Relaxed structures from a DFT study of the reaction O-GaEt2* + H2O2 → O-GaEt(OEt)* + H2O (oxidant's insertion; following O-H* + GaEt3 → O-GaEt2* + C2H6; the grafted Ga is bonded to one O and one OH of the surface) on α-cristobalite SiO2(101) with 4.9 single silanols per nm²

They can include metastable forms, forms that only their symmetry keeps from distorting, and reference structures, such as a clean host or a free molecule. Many lattices were held, and may come from another functional. Learned potentials proposed many of the starting structures, and made any amorphous part.

A slab (4 C, 1 Ga, 27 H, 66 O and 32 Si atoms), relaxed in r2SCAN+rVV10 with the first 40 atoms held:
130
Lattice="12.8567 0 0 -2.0524 12.6918 0 0 0 25" pbc="T T F"
H 7.08 2.814 6
H 3.353 5.987 6
H -0.375 9.16 6
H 8.755 12.333 6
H 1.73 0.184 6.474
H 10.859 3.357 6.474
H 7.132 6.53 6.474
H 3.405 9.703 6.474
O 5.86 1.102 7.332
O 2.133 4.275 7.332
O 11.262 7.448 7.332
O 7.535 10.621 7.332
Si 6.589 2.542 7.355
Si 2.862 5.715 7.355
Si -0.866 8.888 7.355
Si 8.264 12.061 7.355
Si 2.254 0.295 7.843
O 9.267 0.518 7.774
Si 11.383 3.467 7.843
O 5.539 3.691 7.774
Si 7.656 6.64 7.843
O 1.812 6.864 7.774
Si 3.929 9.813 7.843
O 10.941 10.037 7.774
O 0 2.816 7.898
O 9.129 5.989 7.898
O 5.402 9.162 7.898
O 1.675 12.335 7.898
Si 5.232 0.017 8.345
O 2.383 1.84 8.29
Si 1.505 3.19 8.345
O 11.512 5.013 8.29
Si 10.634 6.363 8.345
O 7.785 8.186 8.29
Si 6.907 9.536 8.345
O 4.058 11.358 8.29
O 7.806 2.577 8.414
O 4.078 5.75 8.414
O 0.351 8.923 8.414
O 9.481 12.096 8.414
Si 9.103 1.72 8.848
Si 1.65 8.063 8.849
O 10.412 2.67 8.868
Si 5.38 4.892 8.853
O 6.682 5.849 8.865
O 2.953 9.018 8.867
Si 10.782 11.241 8.851
O -0.774 12.198 8.869
O 5.223 0.646 9.832
O 1.539 3.824 9.826
O 10.679 7.015 9.818
O 6.925 10.165 9.832
O 8.887 1.149 10.343
O 5.21 4.31 10.35
O 1.432 7.459 10.33
O 10.594 10.698 10.366
O 9.275 5.301 11.211
Si 4.622 0.399 11.312
O 0.165 2.116 11.271
Si 0.912 3.56 11.279
Si 10.025 6.736 11.26
O 5.51 8.514 11.301
Si 6.29 9.931 11.298
O 1.806 11.663 11.326
O -0.16 4.717 11.622
O 8.992 7.921 11.612
O 5.289 11.145 11.647
O 3.596 1.597 11.684
Si 1.964 7.639 11.849
Si 9.423 1.334 11.856
Si 5.724 4.521 11.874
Si 11.103 10.821 11.895
O 10.899 0.679 11.993
O 3.435 7.001 12.014
O 7.2 3.901 12.094
O -0.276 10.232 12.107
O 5.842 6.085 12.25
O 2.081 9.193 12.245
Si 12.41 1.087 12.347
O 9.585 2.892 12.258
O 5.833 0.457 12.377
O 2.074 3.609 12.395
Si 8.743 4.271 12.352
O 11.195 6.759 12.38
Si 4.949 7.429 12.374
O 7.485 9.94 12.392
Si 1.283 10.589 12.435
O -1.659 12.384 12.393
Si -0.358 5.875 12.741
Si 3.406 2.766 12.795
O 4.691 3.738 12.837
O 0.939 6.831 12.812
Si 8.776 9.044 12.763
O 10.067 10.028 12.848
Si 5.081 12.282 12.791
O 8.429 0.561 12.858
O -0.267 1.837 13.796
O 8.956 4.974 13.81
O 4.985 8.036 13.876
O 1.551 11.18 13.891
H 9.864 4.963 14.148
O -0.714 5.181 14.176
H 5.837 8.308 14.238
O 8.465 8.329 14.187
H -0.946 12.374 14.163
O 3.18 2.152 14.28
H -0.336 4.307 14.33
H 8.679 7.391 14.266
O 4.888 11.632 14.26
H -0.448 8.493 14.369
H 4.024 11.223 14.4
H 2.262 2.044 14.546
H 12.454 1.304 14.588
O -0.918 12.317 15.139
H 1.863 8.53 15.303
H -1.349 11.443 15.337
C -0.3 8.601 15.455
H 1.111 6.97 15.627
Ga 0.866 11.227 15.594
O -0.445 9.96 15.831
H 5.511 0.342 15.95
H -1.103 8.036 15.946
C 1.05 8.038 15.854
H 4.173 1.359 16.449
C 4.794 0.516 16.755
H 1.221 8.177 16.925
C 1.908 11.964 17.057
H 2.547 11.142 17.401
H 5.363 0.822 17.638
H 1.198 12.147 17.871

A slab (4 C, 1 Ga, 27 H, 66 O and 32 Si atoms), relaxed in r2SCAN+rVV10 with the first 40 atoms held:
130
Lattice="12.8567 0 0 -2.0524 12.6918 0 0 0 25" pbc="T T F"
H 7.08 2.814 6
H 3.353 5.987 6
H -0.375 9.16 6
H 8.755 12.333 6
H 1.73 0.184 6.474
H 10.859 3.357 6.474
H 7.132 6.53 6.474
H 3.405 9.703 6.474
O 5.86 1.102 7.332
O 2.133 4.275 7.332
O 11.262 7.448 7.332
O 7.535 10.621 7.332
Si 6.589 2.542 7.355
Si 2.862 5.715 7.355
Si -0.866 8.888 7.355
Si 8.264 12.061 7.355
Si 2.254 0.295 7.843
O 9.267 0.518 7.774
Si 11.383 3.467 7.843
O 5.539 3.691 7.774
Si 7.656 6.64 7.843
O 1.812 6.864 7.774
Si 3.929 9.813 7.843
O 10.941 10.037 7.774
O 0 2.816 7.898
O 9.129 5.989 7.898
O 5.402 9.162 7.898
O 1.675 12.335 7.898
Si 5.232 0.017 8.345
O 2.383 1.84 8.29
Si 1.505 3.19 8.345
O 11.512 5.013 8.29
Si 10.634 6.363 8.345
O 7.785 8.186 8.29
Si 6.907 9.536 8.345
O 4.058 11.358 8.29
O 7.806 2.577 8.414
O 4.078 5.75 8.414
O 0.351 8.923 8.414
O 9.481 12.096 8.414
Si 1.65 8.062 8.848
Si 10.782 11.242 8.845
Si 9.099 1.717 8.852
O 10.408 2.667 8.867
Si 5.38 4.894 8.851
O 6.682 5.852 8.863
O 2.952 9.019 8.867
O -0.772 12.195 8.869
O 5.215 0.65 9.83
O 1.568 3.823 9.826
O 10.648 7.002 9.83
O 6.969 10.18 9.821
O 8.853 1.134 10.339
O 1.437 7.45 10.327
O 5.207 4.33 10.351
O 10.607 10.67 10.354
O 0.104 2.156 11.206
Si 4.631 0.428 11.319
Si 0.923 3.555 11.275
O 9.286 5.33 11.315
Si 10.049 6.754 11.307
O 5.518 8.538 11.256
Si 6.324 9.941 11.274
O 1.83 11.683 11.371
O -0.114 4.751 11.603
O 5.315 11.152 11.604
O 3.608 1.614 11.706
O 9.051 7.968 11.689
Si 9.411 1.31 11.849
Si 1.995 7.635 11.834
O 10.889 0.659 11.933
Si 5.724 4.544 11.873
Si -1.718 10.884 11.86
O 3.474 7.014 11.989
O 7.187 3.894 12.075
O -0.256 10.264 12.121
O 9.565 2.869 12.237
O 2.114 9.196 12.209
Si 12.382 1.124 12.307
O 5.874 6.11 12.257
Si 4.991 7.454 12.344
O -1.622 12.455 12.272
O 5.858 0.479 12.367
O 2.056 3.559 12.42
Si 8.726 4.246 12.394
O 11.26 6.787 12.383
O 7.499 9.944 12.389
Si 1.314 10.581 12.445
Si -0.308 5.878 12.743
Si 3.424 2.776 12.84
O 4.664 3.809 12.832
O 0.984 6.853 12.834
Si 8.83 9.125 12.803
Si 5.078 12.263 12.764
O 8.439 0.517 12.872
O 10.115 10.13 12.875
O 12.48 1.827 13.767
O 5.187 8.058 13.843
H 1.4 0 13.864
O 8.873 4.846 13.893
O 1.58 11.059 13.948
H 4.987 8.988 14.003
H -0.591 8.499 14.067
H 9.77 4.987 14.221
O -0.641 5.183 14.179
O 4.765 11.495 14.168
O 3.327 2.196 14.333
H -0.357 4.266 14.289
O 8.716 8.544 14.309
H 0.155 1.355 14.439
H 3.815 11.44 14.355
H 2.649 1.514 14.542
H 7.938 8.014 14.517
O 1.553 0.202 14.802
H 11.151 10.378 14.771
C -0.737 8.674 15.134
O -0.948 10.115 15.322
Ga 0.553 11.497 15.416
H 11.198 8.183 15.454
H 1.377 8.691 15.568
H 0.554 7.157 15.855
C 0.452 8.24 15.943
H 5.197 0.069 16.473
H 0.327 8.493 16.999
H 3.868 1.058 17.053
C 1.415 11.599 17.148
C 4.402 0.12 17.223
H 1.967 10.67 17.321
H 0.641 11.653 17.92
H 4.885 0.186 18.203

A slab (4 C, 1 Ga, 27 H, 66 O and 32 Si atoms), relaxed in r2SCAN+rVV10 with the first 40 atoms held:
130
Lattice="12.8567 0 0 -2.0524 12.6918 0 0 0 25" pbc="T T F"
H 7.08 2.814 6
H 3.353 5.987 6
H -0.375 9.16 6
H 8.755 12.333 6
H 1.73 0.184 6.474
H 10.859 3.357 6.474
H 7.132 6.53 6.474
H 3.405 9.703 6.474
O 5.86 1.102 7.332
O 2.133 4.275 7.332
O 11.262 7.448 7.332
O 7.535 10.621 7.332
Si 6.589 2.542 7.355
Si 2.862 5.715 7.355
Si -0.866 8.888 7.355
Si 8.264 12.061 7.355
Si 2.254 0.295 7.843
O 9.267 0.518 7.774
Si 11.383 3.467 7.843
O 5.539 3.691 7.774
Si 7.656 6.64 7.843
O 1.812 6.864 7.774
Si 3.929 9.813 7.843
O 10.941 10.037 7.774
O 0 2.816 7.898
O 9.129 5.989 7.898
O 5.402 9.162 7.898
O 1.675 12.335 7.898
Si 5.232 0.017 8.345
O 2.383 1.84 8.29
Si 1.505 3.19 8.345
O 11.512 5.013 8.29
Si 10.634 6.363 8.345
O 7.785 8.186 8.29
Si 6.907 9.536 8.345
O 4.058 11.358 8.29
O 7.806 2.577 8.414
O 4.078 5.75 8.414
O 0.351 8.923 8.414
O 9.481 12.096 8.414
Si 9.1 1.717 8.854
O 10.408 2.668 8.868
Si 5.381 4.895 8.85
O 6.683 5.851 8.864
Si 1.652 8.067 8.856
O 2.956 9.02 8.864
Si 10.779 11.237 8.852
O -0.776 12.194 8.866
O 5.216 0.664 9.829
O 1.523 3.803 9.836
O 10.66 6.994 9.829
O 6.978 10.193 9.81
O 8.858 1.146 10.349
O 10.577 10.647 10.344
O 5.205 4.339 10.354
O 1.47 7.51 10.363
O 5.49 8.496 11.147
Si 6.276 9.91 11.221
O 1.698 11.701 11.23
Si 4.548 0.417 11.28
O 0.017 2.189 11.28
Si 0.858 3.577 11.286
O 9.264 5.286 11.255
Si 10.007 6.728 11.274
O 5.232 11.102 11.522
O -0.132 4.818 11.596
O 8.96 7.917 11.608
O 3.569 1.635 11.683
Si 9.358 1.301 11.882
Si 5.68 4.563 11.887
Si 1.941 7.739 11.898
Si 11.054 10.851 11.878
O 10.831 0.672 12.04
O 7.147 3.944 12.141
O 3.423 7.139 12.142
O -0.335 10.239 12.127
O 9.476 2.853 12.316
O 5.809 6.132 12.268
Si 4.975 7.506 12.331
O 2.053 9.302 12.283
O -1.694 12.421 12.253
O 5.746 0.385 12.378
Si 12.357 1.096 12.363
O 2.008 3.584 12.417
Si 8.701 4.269 12.396
O 11.166 6.786 12.403
O 7.41 9.923 12.374
Si 1.203 10.679 12.404
Si 8.732 9.058 12.737
Si 4.996 12.194 12.686
O 8.332 0.47 12.836
Si 3.366 2.788 12.82
O 4.613 3.816 12.827
Si -0.36 5.929 12.753
O 0.902 6.938 12.847
O 9.997 10.061 12.827
O 5.241 8.288 13.749
O 12.539 1.747 13.84
O 1.421 11.399 13.822
O 8.935 4.972 13.851
H 4.913 10.371 14.01
H 6.143 8.209 14.101
O 4.644 11.31 14.051
H 9.841 4.928 14.191
O -0.703 5.201 14.17
O 8.368 8.348 14.161
O 3.271 2.218 14.318
H 8.707 7.455 14.303
H -0.268 4.359 14.353
H 0.201 12.174 14.429
H 0.177 1.19 14.464
H 2.626 1.536 14.57
H 5.937 1.595 14.672
H 3.093 8.802 14.923
O 1.578 0.019 14.964
Ga 2.744 11.3 15.228
H 0.601 9.082 15.296
H 7.149 0.755 15.651
C 6.165 1.232 15.677
C 2.714 9.407 15.751
C 1.301 8.948 16.128
C 5.08 0.288 16.194
H 4.123 0.81 16.249
H 6.251 2.116 16.317
O -0.175 12.248 16.307
H 1.278 7.888 16.399
H -0.839 11.549 16.407
H 3.403 9.248 16.587
H 0.907 9.51 16.982
H 3.26 12.672 17.222

A slab (4 C, 1 Ga, 27 H, 66 O and 32 Si atoms), relaxed in r2SCAN+rVV10 with the first 40 atoms held:
130
Lattice="12.8567 0 0 -2.0524 12.6918 0 0 0 25" pbc="T T F"
H 7.08 2.814 6
H 3.353 5.987 6
H -0.375 9.16 6
H 8.755 12.333 6
H 1.73 0.184 6.474
H 10.859 3.357 6.474
H 7.132 6.53 6.474
H 3.405 9.703 6.474
O 5.86 1.102 7.332
O 2.133 4.275 7.332
O 11.262 7.448 7.332
O 7.535 10.621 7.332
Si 6.589 2.542 7.355
Si 2.862 5.715 7.355
Si -0.866 8.888 7.355
Si 8.264 12.061 7.355
Si 2.254 0.295 7.843
O 9.267 0.518 7.774
Si 11.383 3.467 7.843
O 5.539 3.691 7.774
Si 7.656 6.64 7.843
O 1.812 6.864 7.774
Si 3.929 9.813 7.843
O 10.941 10.037 7.774
O 0 2.816 7.898
O 9.129 5.989 7.898
O 5.402 9.162 7.898
O 1.675 12.335 7.898
Si 5.232 0.017 8.345
O 2.383 1.84 8.29
Si 1.505 3.19 8.345
O 11.512 5.013 8.29
Si 10.634 6.363 8.345
O 7.785 8.186 8.29
Si 6.907 9.536 8.345
O 4.058 11.358 8.29
O 7.806 2.577 8.414
O 4.078 5.75 8.414
O 0.351 8.923 8.414
O 9.481 12.096 8.414
Si 9.1 1.718 8.853
O 10.408 2.668 8.868
Si 5.381 4.896 8.85
O 6.683 5.852 8.864
Si 1.651 8.066 8.853
O 2.955 9.02 8.865
Si 10.781 11.238 8.859
O -0.774 12.195 8.865
O 5.212 0.64 9.84
O 1.527 3.813 9.83
O 10.653 7 9.827
O 6.978 10.192 9.809
O 8.847 1.149 10.347
O 1.461 7.487 10.349
O 5.208 4.348 10.358
O 10.601 10.67 10.363
O 5.451 8.524 11.148
O 9.237 5.304 11.248
Si 6.26 9.925 11.214
Si 4.549 0.432 11.3
O 0.029 2.181 11.258
Si 0.848 3.58 11.271
Si 9.99 6.742 11.27
O 1.687 11.726 11.321
O 5.229 11.135 11.497
O -0.163 4.806 11.572
O 8.95 7.935 11.603
O 3.585 1.674 11.662
Si 9.355 1.315 11.875
Si 5.673 4.59 11.891
Si 1.922 7.72 11.884
Si 11.051 10.871 11.912
O 10.827 0.687 12.024
O 3.406 7.122 12.135
O 7.133 3.962 12.162
O 2.039 9.285 12.247
O -0.344 10.258 12.19
O 9.467 2.87 12.3
O 5.808 6.162 12.261
Si 4.95 7.522 12.327
O -1.706 12.441 12.297
O 5.749 0.413 12.4
Si 12.348 1.117 12.362
O 1.995 3.604 12.406
Si 8.692 4.285 12.395
O 11.148 6.783 12.401
O 7.382 9.931 12.377
Si 1.206 10.661 12.463
Si -0.384 5.911 12.737
Si 8.712 9.072 12.736
Si 5.001 12.213 12.674
O 8.334 0.488 12.841
Si 3.36 2.818 12.8
O 4.592 3.862 12.831
O 0.881 6.916 12.828
O 9.971 10.076 12.827
O 12.488 1.832 13.814
O 8.944 4.979 13.85
O 5.199 8.308 13.75
O 1.457 11.276 13.924
H 4.948 10.373 13.99
O 4.665 11.308 14.032
O -0.719 5.158 14.144
H 6.1 8.224 14.104
H 9.858 4.95 14.17
O 8.334 8.356 14.153
O 3.259 2.223 14.29
H -0.363 4.266 14.254
H 8.703 7.48 14.317
H 0.092 1.319 14.503
H 2.688 1.468 14.495
H 2.608 8.103 14.665
H 0.05 11.519 14.773
H 5.293 1.159 15.188
Ga 2.843 11.336 15.244
O -0.768 11.711 15.315
O 1.403 0.462 15.44
H 1.144 8.714 15.425
C 2.189 8.446 15.611
C 5.2 0.426 15.992
C 2.993 9.613 16.176
H 7.343 0.183 16.322
H 2.189 7.586 16.289
H 4.054 9.347 16.25
H 1.555 0.561 16.39
H 4.317 0.737 16.564
C 6.44 0.429 16.89
H 2.679 9.83 17.206
H 6.605 1.409 17.349
H 4.312 12.391 17.703

A slab (4 C, 1 Ga, 27 H, 66 O and 32 Si atoms), relaxed in r2SCAN+rVV10 with the first 40 atoms held:
130
Lattice="12.8567 0 0 -2.0524 12.6918 0 0 0 25" pbc="T T F"
H 7.08 2.814 6
H 3.353 5.987 6
H -0.375 9.16 6
H 8.755 12.333 6
H 1.73 0.184 6.474
H 10.859 3.357 6.474
H 7.132 6.53 6.474
H 3.405 9.703 6.474
O 5.86 1.102 7.332
O 2.133 4.275 7.332
O 11.262 7.448 7.332
O 7.535 10.621 7.332
Si 6.589 2.542 7.355
Si 2.862 5.715 7.355
Si -0.866 8.888 7.355
Si 8.264 12.061 7.355
Si 2.254 0.295 7.843
O 9.267 0.518 7.774
Si 11.383 3.467 7.843
O 5.539 3.691 7.774
Si 7.656 6.64 7.843
O 1.812 6.864 7.774
Si 3.929 9.813 7.843
O 10.941 10.037 7.774
O 0 2.816 7.898
O 9.129 5.989 7.898
O 5.402 9.162 7.898
O 1.675 12.335 7.898
Si 5.232 0.017 8.345
O 2.383 1.84 8.29
Si 1.505 3.19 8.345
O 11.512 5.013 8.29
Si 10.634 6.363 8.345
O 7.785 8.186 8.29
Si 6.907 9.536 8.345
O 4.058 11.358 8.29
O 7.806 2.577 8.414
O 4.078 5.75 8.414
O 0.351 8.923 8.414
O 9.481 12.096 8.414
Si 9.096 1.718 8.848
O 10.409 2.663 8.872
Si 5.38 4.893 8.853
O 6.683 5.848 8.866
Si 1.652 8.068 8.862
O 2.959 9.018 8.863
Si 10.78 11.24 8.861
O -0.774 12.196 8.864
O 5.261 0.66 9.822
O 1.531 3.806 9.833
O 10.66 6.97 9.842
O 6.968 10.186 9.813
O 8.793 1.152 10.331
O 5.201 4.328 10.358
O 1.47 7.531 10.377
O 10.588 10.706 10.377
O 5.541 8.434 11.155
Si 6.29 9.868 11.23
O 1.757 11.638 11.183
Si 4.587 0.359 11.253
O 0.083 2.144 11.283
Si 0.882 3.558 11.285
O 9.277 5.241 11.267
Si 10.023 6.683 11.295
O 3.577 1.567 11.611
O -0.127 4.77 11.619
O 8.98 7.869 11.647
O 5.224 11.035 11.559
Si 9.343 1.263 11.844
O 10.821 0.625 11.879
Si 5.686 4.51 11.893
Si 1.941 7.74 11.919
Si 11.061 10.87 11.923
O 7.159 3.895 12.128
O 3.429 7.146 12.143
O -0.316 10.289 12.143
Si 12.301 1.083 12.334
O 9.498 2.803 12.326
O 5.783 6.068 12.313
Si 4.988 7.47 12.346
O 5.771 0.366 12.366
O 2.058 3.574 12.394
Si 8.711 4.22 12.402
O 11.174 6.708 12.432
O 2.026 9.289 12.357
O 7.437 9.9 12.367
Si 1.227 10.708 12.43
O -1.738 12.425 12.395
Si 3.378 2.703 12.743
Si 5.006 12.157 12.699
O 8.354 0.424 12.825
O 4.642 3.705 12.828
Si -0.336 5.878 12.792
Si 8.75 9.033 12.753
O 10.023 10.021 12.836
O 0.923 6.891 12.852
O 12.273 1.775 13.816
H 11.907 2.671 13.838
O 5.263 8.255 13.758
O 1.493 11.527 13.774
O 8.92 4.896 13.869
H 6.166 8.177 14.108
H 4.93 10.383 14.072
O 4.659 11.32 14.09
H 3.17 1.047 14.236
O 3.119 2.016 14.194
H 9.819 4.884 14.227
O -0.648 5.129 14.195
O 8.351 8.362 14.184
H 8.778 7.534 14.428
H 5.773 1.592 14.674
H 0.062 4.649 14.686
H 3.144 8.792 14.93
H 0.614 9.027 14.998
H 1.917 3.09 15.131
Ga 2.701 11.279 15.213
O 1.161 3.583 15.513
H 7.029 0.819 15.643
H 0.101 2.016 15.564
C 6.026 1.252 15.682
C 2.652 9.381 15.709
C 1.211 8.895 15.905
C 5.003 0.252 16.229
H 1.176 7.831 16.161
H 4.027 0.736 16.346
H 6.084 2.146 16.311
O 0.509 2.54 16.281
H 3.235 9.228 16.624
H 0.701 9.438 16.707
H 3.245 12.634 17.239

A slab (4 C, 1 Ga, 27 H, 66 O and 32 Si atoms), relaxed in r2SCAN+rVV10 with the first 40 atoms held:
130
Lattice="12.8567 0 0 -2.0524 12.6918 0 0 0 25" pbc="T T F"
H 7.08 2.814 6
H 3.353 5.987 6
H -0.375 9.16 6
H 8.755 12.333 6
H 1.73 0.184 6.474
H 10.859 3.357 6.474
H 7.132 6.53 6.474
H 3.405 9.703 6.474
O 5.86 1.102 7.332
O 2.133 4.275 7.332
O 11.262 7.448 7.332
O 7.535 10.621 7.332
Si 6.589 2.542 7.355
Si 2.862 5.715 7.355
Si -0.866 8.888 7.355
Si 8.264 12.061 7.355
Si 2.254 0.294 7.843
O 9.266 0.518 7.774
Si 11.383 3.467 7.843
O 5.539 3.691 7.774
Si 7.656 6.64 7.843
O 1.812 6.864 7.774
Si 3.929 9.813 7.843
O 10.942 10.037 7.774
O 0 2.816 7.898
O 9.129 5.989 7.898
O 5.402 9.162 7.898
O 1.675 12.335 7.898
Si 5.232 0.017 8.345
O 2.383 1.84 8.29
Si 1.505 3.19 8.345
O 11.512 5.013 8.29
Si 10.634 6.363 8.345
O 7.785 8.186 8.29
Si 6.907 9.536 8.345
O 4.058 11.358 8.29
O 7.806 2.577 8.414
O 4.078 5.75 8.414
O 0.351 8.923 8.414
O 9.48 12.096 8.414
Si 9.101 1.717 8.855
O 10.408 2.668 8.869
Si 5.382 4.895 8.851
O 6.683 5.851 8.865
Si 1.652 8.068 8.856
O 2.957 9.02 8.865
Si 10.779 11.238 8.852
O -0.776 12.195 8.867
O 5.217 0.666 9.828
O 1.523 3.803 9.836
O 10.66 6.995 9.829
O 6.977 10.194 9.81
O 8.859 1.142 10.349
O 10.58 10.646 10.344
O 5.207 4.338 10.355
O 1.47 7.513 10.364
O 5.5 8.49 11.148
Si 6.28 9.907 11.223
O 1.709 11.695 11.228
Si 4.553 0.416 11.28
O 0.022 2.189 11.29
Si 0.862 3.578 11.289
O 9.268 5.286 11.259
Si 10.009 6.728 11.276
O 5.231 11.093 11.531
O -0.129 4.818 11.602
O 8.964 7.916 11.614
O 3.569 1.627 11.688
Si 9.363 1.296 11.88
Si 5.685 4.557 11.887
Si 1.947 7.738 11.898
Si 11.061 10.849 11.877
O 10.836 0.666 12.037
O 7.153 3.939 12.141
O 3.427 7.134 12.138
O -0.327 10.236 12.125
O 9.484 2.848 12.312
O 5.812 6.125 12.272
Si 4.98 7.5 12.33
O 2.061 9.299 12.291
O -1.685 12.418 12.252
O 5.752 0.387 12.375
Si 12.361 1.09 12.366
O 2.016 3.588 12.415
Si 8.708 4.263 12.398
O 11.17 6.788 12.403
O 7.415 9.924 12.375
Si 1.212 10.677 12.404
Si 8.737 9.061 12.739
Si 4.999 12.192 12.69
O 8.338 0.466 12.836
Si 3.369 2.785 12.821
O 4.621 3.807 12.828
Si -0.357 5.932 12.755
O 0.908 6.938 12.849
O 10.006 10.061 12.828
O 12.537 1.73 13.849
O 5.241 8.281 13.75
O 1.427 11.402 13.819
O 8.943 4.957 13.855
H 4.909 10.38 14.022
H 6.141 8.202 14.104
O 4.643 11.318 14.06
H 9.85 4.913 14.192
O -0.703 5.212 14.175
O 8.373 8.36 14.167
O 3.268 2.22 14.319
H 8.735 7.48 14.329
H -0.24 4.393 14.385
H 0.217 12.177 14.412
H 0.18 1.172 14.468
H 2.63 1.531 14.572
H 5.947 1.6 14.664
O 1.598 0.016 14.963
H 3.152 8.83 14.972
H 0.632 9.056 15.208
Ga 2.734 11.317 15.245
H 7.152 0.759 15.652
C 6.171 1.244 15.672
C 2.71 9.426 15.775
C 1.292 8.929 16.073
C 5.079 0.313 16.195
H 4.126 0.842 16.243
H 6.262 2.132 16.306
H 1.282 7.865 16.33
O -0.138 12.215 16.292
H -0.792 11.505 16.38
H 3.355 9.287 16.65
H 0.841 9.469 16.912
H 5.306 0.01 17.226

A slab (4 C, 1 Ga, 25 H, 65 O and 32 Si atoms), relaxed in r2SCAN+rVV10 with the first 40 atoms held:
127
Lattice="12.8567 0 0 -2.0524 12.6918 0 0 0 25" pbc="T T F"
H 7.08 2.814 6
H 3.353 5.987 6
H -0.375 9.16 6
H 8.755 12.333 6
H 1.73 0.184 6.474
H 10.859 3.357 6.474
H 7.132 6.53 6.474
H 3.405 9.703 6.474
O 5.86 1.102 7.332
O 2.133 4.275 7.332
O 11.262 7.448 7.332
O 7.535 10.621 7.332
Si 6.589 2.542 7.355
Si 2.862 5.715 7.355
Si -0.866 8.888 7.355
Si 8.264 12.061 7.355
Si 2.254 0.295 7.843
O 9.267 0.518 7.774
Si 11.383 3.467 7.843
O 5.539 3.691 7.774
Si 7.656 6.64 7.843
O 1.812 6.864 7.774
Si 3.929 9.813 7.843
O 10.941 10.037 7.774
O 0 2.816 7.898
O 9.129 5.989 7.898
O 5.402 9.162 7.898
O 1.675 12.335 7.898
Si 5.232 0.017 8.345
O 2.383 1.84 8.29
Si 1.505 3.19 8.345
O 11.512 5.013 8.29
Si 10.634 6.363 8.345
O 7.785 8.186 8.29
Si 6.907 9.536 8.345
O 4.058 11.358 8.29
O 7.806 2.577 8.414
O 4.078 5.75 8.414
O 0.351 8.923 8.414
O 9.481 12.096 8.414
Si 9.107 1.719 8.856
O 10.407 2.676 8.867
Si 5.379 4.894 8.854
O 6.682 5.85 8.864
Si 1.651 8.065 8.853
O 2.955 9.02 8.865
Si 10.779 11.237 8.854
O -0.775 12.193 8.865
O 5.221 0.666 9.824
O 1.522 3.829 9.824
O 10.652 7.003 9.825
O 6.95 10.186 9.818
O 1.462 7.48 10.347
O 10.568 10.651 10.344
O 8.925 1.148 10.363
O 5.193 4.343 10.361
O 0.052 2.176 11.246
O 9.192 5.336 11.239
O 5.455 8.519 11.194
Si 6.256 9.926 11.239
O 1.693 11.72 11.245
Si 4.532 0.44 11.268
Si 0.844 3.592 11.265
Si 9.974 6.757 11.262
O 3.562 1.672 11.631
O -0.175 4.81 11.578
O 8.946 7.962 11.588
O 5.23 11.135 11.553
Si 9.391 1.357 11.904
Si 5.644 4.563 11.902
Si 1.916 7.725 11.884
Si 11.056 10.858 11.878
O -0.338 10.232 12.108
O 10.86 0.766 12.184
O 7.114 3.952 12.17
O 3.392 7.121 12.158
O 2.043 9.291 12.232
O -1.687 12.426 12.242
O 9.469 2.919 12.297
O 5.773 6.133 12.285
O 5.737 0.443 12.363
Si 12.422 1.126 12.391
O 1.987 3.625 12.404
Si 8.664 4.316 12.392
O 11.126 6.785 12.397
Si 4.937 7.509 12.36
O 7.393 9.948 12.39
Si 1.197 10.67 12.4
Si -0.399 5.925 12.734
Si 8.722 9.084 12.737
Si 4.995 12.271 12.67
O 8.33 0.54 12.835
Si 3.317 2.783 12.801
O 4.582 3.802 12.844
O 0.863 6.933 12.828
O 9.989 10.082 12.827
O 8.912 5.016 13.846
O 5.189 8.268 13.794
O 1.436 11.321 13.829
O -0.164 1.792 13.852
H 6.096 8.194 14.133
H 4.964 10.537 14.122
O 4.635 11.453 14.085
H 0.754 1.752 14.168
O 2.984 2.126 14.228
H 9.827 4.981 14.166
O -0.745 5.194 14.15
O 8.359 8.356 14.15
H -0.332 4.339 14.321
H 8.717 7.471 14.294
H 6.757 2.24 14.593
H 3.667 1.55 14.688
H 2.785 8.385 14.989
Ga 2.717 11.509 15.107
O 4.777 0.618 15.387
H 5.524 3.203 15.417
C 6.318 2.468 15.569
H 1.253 8.891 15.694
C 2.317 8.756 15.904
C 5.772 1.215 16.22
H 7.091 2.921 16.196
H 6.591 0.503 16.403
C 2.971 10.056 16.379
H 4.042 9.917 16.557
H 2.409 7.968 16.658
H 5.327 1.455 17.195
H 2.544 10.381 17.335
